Simulation summary

Co3FeCa2Si2P2 (#5), (001) plane strained biaxially by -1.2%
functional: optB88-vdW
density of states N(E) averaged over approximately EF ± 0.2 eV: 0.493 states/eV per atom
strain-induced change in total energy: 3.316 meV per atom
average in-plane normal stress (+ tensile, − compressive): -3.073 GPa

La2AgCuSi2 (P-6m2)
functional: DFT (r2SCAN)
density of states N(E) averaged over approximately EF ± 0.2 eV: 0.379 states/eV per atom
direction-averaged ωp: 2.096 eV
ab-plane unscreened plasma frequency: 2.500 eV
ρ0λ averaged over transport directions: 49.23 10⁻¹⁶ Ω m²
ab-plane ρ × λ: 35.99 10⁻¹⁶ Ω m²

GaZnTiZr (#119)
functional: rev-vdW-DF2
density of states N(E) averaged over approximately EF ± 0.2 eV: 0.808 states/eV per atom
Fermi velocity averaged over the Fermi surface: 3.195 10⁵ m/s

AgLaMgSi2 (#119)
functional: DFT-LDA
density of states N(E) averaged over approximately EF ± 0.2 eV: 0.457 states/eV per atom